First-principles data

cyclo[C(CH2CH3)(O)CHCHCHCH](ads) on Ru(10-15)
functional: rev-vdW-DF2
shortest bond from adsorbate O to surface Ru: 2.08 Å
shortest bond from adsorbate C to surface Ru: 2.14 Å
longest C-C bond length within the adsorbate: 1.53 Å
C-O bond length within the adsorbate: 1.51 Å